Crystal; Space group; System; Theory; Remark; Result
K2ScBiTe4; P2/m; tin-for-bismuth substitution (Sn_Bi), 1 of 4 replaced; DFT (PBEsol); -; ΔE_sub 0.3 eV
Ca2Cu2Sn; C2/c; (010) surface, 8.4 Å film; DFT-LDA; -; E_vac − EF 3.4 eV
NbW6Mo; Cmmm; tantalum-for-niobium substitution (Ta_Nb), 1 of 4 replaced; DFT (r2SCAN); -; ΔE_sub -0.1 eV
Ca2PtNi3; R-3m; Sr substituting for Ca, 1 in 8; hybrid DFT (HSE06); doubtful: it includes the strain energy of another functional's geometry; ΔE_sub 0.5 eV
La5FeAg2; -; (010)-oriented film, thickness: approx. 12 Å, indexing: ordered cell, substitution: Ce for outermost La; HSE12s; -; calculated electronic band gap 0.0 eV
Mg5In6Al; Immm; neutral Mg-on-In antisite (next to 1 Al, 4 In and 7 Mg), 36-atom cell, from the pure elements; MACE-MPA-0 (machine-learned potential); -; formation enthalpy 0.0 eV
Hg2NbF6; P-31m; (10-10) surface, 8.7 Å film; DFT (r2SCAN); -; "nearest-neighbor distance averaged over all atoms 2.098 Å; slab thickness d between the centres of the outermost atoms 7.189 Å; minimum interatomic distance 1.900 Å"
(101) CsRu2As2 surface; I4/mmm; t_film = 7.7 Å; hybrid DFT (HSE06); -; calculated electronic band gap 0.0 eV
Zr5NbC6; C2/m; neutral carbon vacancy defect (Vac_C) (site 2 of 2), 36-atom supercell; DFT (r2SCAN); -; N(E) within ~0.4 eV of EF 0.204 states/eV per atom
PoHgSe2; C2/m; sheet, 4 layers; HSE06+D3; -; "calculated direct band gap 1.211 eV; hole effective mass mh* harmonically averaged over directions 0.502 m_e"
(001) Fe2Pt surface; I4_1/amd; t_film = 16.9 Å; EV93; doubtful; spin polarisation near the Fermi level -68.51 %
Zr3WN6; Cmc2_1; neutral tungsten vacancy defect (Vac_W), relative to the pure elements, supercell of 40 atoms; optB88-vdW; doubtful: it includes the strain energy of another functional's geometry; formation enthalpy 4.5 eV
Mg3WRh4; I4/mmm; -; WC; doubtful: it includes the strain energy of another functional's geometry; ΔEf -0.4 eV/atom
SnInSbTe4; R3m; two-dimensional crystal, 2 layers thick; HSEsol; -; calculated electronic band gap 0.3 eV
V12MnAl3; Pmmm; neutral vanadium vacancy defect (Va_V) (site 1 of 5), 32-atom supercell; DFT-LDA; -; N(E) within ~0.4 eV of EF 1.237 states/eV per atom
HfSn2S4Se2; C2/m; sheet, 1 layer; r2SCAN+D3(BJ); -; ΔEf -0.8 eV/atom